Computed values

Compound	Space group	Case	Method	Remark	Result
akimotoite (MgSiO3)	-	tin at the silicon position (SnSi), on 1 of 14 sublattice sites	WC	doubtful: it includes the strain energy of another functional's geometry	ΔE_sub 4.58 eV
orthorhombic W2MoVSe8	Pmm2	neutral tungsten monovacancy (v_W) (site 2 of 2), periodic cell with 24 atoms	rVV10	-	density of states within about 0.4 eV of the Fermi energy 0.672 states/eV per atom
tetragonal CaMg2Cu4	I4/mcm	(101) surface, slab thickness = 11.1 Å	HISS	-	calculated Eg 0.00 eV
trigonal WCoGe	P31m	tin at the germanium position (SnGe) (9-fold site), on 1 of 9 sublattice sites	hybrid DFT (HSE06)	doubtful: the cells may be in different spin or electronic states, so their differences needn't come from the stated change	density of states within about 0.4 eV of the Fermi energy 0.455 states/eV per atom; spin polarisation in the vicinity of the Fermi level -18.54 %; net spin magnetic moment per cell 13.57 μ_B
SiSSe	C2/m	As substituting for S, 25% As	TASK	-	net spin magnetic moment per cell 0.998 μ_B; highest spin moment of any atom 0.410 μ_B
monoclinic Cs2AuCuSe2	C2/m	(010) surface, slab thickness = 10.8 Å	SG4	-	electron affinity (EA) 1.02 eV
monoclinic Ta4W4Mo3	C2/m	-	EAM (force field)	-	wavenumber of the lowest-lying optical phonon at the Brillouin zone centre (negative if imaginary) 54.28 1/cm
tetragonal Li2CaHfF8	I-4	chlorine at the fluorine position (ClF) (next to 1 Hf and 1 Li), on 1 of 32 sublattice sites	hybrid DFT (HSE06)	-	calculated max. energy gap near EF 7.396 eV; calculated energy separation between the highest filled and lowest empty states 7.396 eV